| compound | symmetry | case | theory | remark | result |
|---|---|---|---|---|---|
| Sc$_4$CoPd$_2$Zn | R$\bar{3}$m, rhombohedral | - | r2SCAN | - | lattice constant a 4.606 Å; lattice constant c 22.62 Å |
| Hf$_2$CuAs$_4$ | P$\bar{4}$m2, tetragonal | zinc dopant on a copper site, 1 in 4 | r2SCAN | - | lattice constant a 3.743 Å; lattice constant c 9.230 Å; mean distance from the doped site to its 4 nearest neighbours 2.443 Å; change in volume per atom 1.330 % |
| TiNbGe | I4/mmm | - | r2SCAN | - | lattice constant a 3.774 Å; lattice constant c 14.29 Å; density 6.968 g/cm³; mean distance to the nearest neighbour 2.626 Å; shortest distance between two atoms 2.605 Å |
| orthorhombic PtSi | Pnma | Fe substituting for Pt, 1 in 16 | r2SCAN | doubtful: the k-mesh, or the interpolation on it, may be too coarse | lattice constant a 5.554 Å; lattice constant b 3.583 Å; lattice constant c 5.961 Å |
| AuCu$_3$ | Pmmm, orthorhombic | - | r2SCAN | - | lattice constant a 2.718 Å; lattice constant b 3.554 Å; lattice constant c 5.409 Å |
| Pt$_9$InSn$_2$ | P4/mmm, tetragonal | - | r2SCAN | - | lattice constant a 4.023 Å; lattice constant c 12.04 Å |
| Au$_3$InSnBi | R3, rhombohedral | - | r2SCAN | - | lattice constant a 6.585 Å; lattice constant c 11.18 Å |
| BaLa$_2$RuO$_6$ | R$\bar{3}$, rhombohedral | - | r2SCAN | - | lattice constant a 6.292 Å; lattice constant c 13.93 Å |
| ZrWGe | Pnma, orthorhombic | - | r2SCAN | - | lattice constant a 7.029 Å; lattice constant b 3.580 Å; lattice constant c 8.325 Å |
| Zr$_3$AlC$_2$ MAX phase | - | indium dopant on an aluminum site, 1 in 6 | r2SCAN | - | lattice constant a 3.340 Å; lattice constant c 20.01 Å; mean distance from the doped site to its 12 nearest neighbours 3.228 Å; change in volume per atom 0.698 % |
| BaNi$_3$Ga$_2$ | P$\bar{1}$, triclinic | - | r2SCAN | - | lattice constant a 4.217 Å; lattice constant b 7.611 Å; lattice constant c 7.921 Å; density 6.752 g/cm³; mean distance to the nearest neighbour 2.495 Å; shortest distance between two atoms 2.341 Å |
| CuZnAs | F$\bar{4}$3m, cubic | cadmium dopant on a zinc site, 1 in 8 | r2SCAN | - | lattice constant a 5.799 Å; mean distance from the doped site to its 4 nearest neighbours 2.598 Å; change in volume per atom 2.052 % |
| stannite CZGeS | I$\bar{4}$2m, #121 | molybdenum-on-copper substitution, 1 in 10 | r2SCAN | - | lattice constant a 5.313 Å; lattice constant c 10.71 Å; mean distance from the doped site to its 4 nearest neighbours 2.299 Å; change in volume per atom 2.075 % |
| D019 Ni$_3$Sn | - | zinc dopant on a tin site, 1 in 6 | r2SCAN | - | lattice constant a 5.214 Å; lattice constant c 4.175 Å; mean distance from the doped site to its 12 nearest neighbours 2.569 Å; change in volume per atom -1.970 % |
| InGaZnO$_4$ | R3m, rhombohedral | beryllium dopant on an indium site, 1 in 4 | PBEsol | - | lattice constant a 3.269 Å; lattice constant c 25.88 Å; mean distance from the doped site to its 6 nearest neighbours 2.196 Å; change in volume per atom -2.265 % |
| In$_4$GaAl$_3$Sb$_8$ | P1, triclinic | - | PBEsol | - | lattice constant a 4.477 Å; lattice constant b 7.743 Å; lattice constant c 15.49 Å |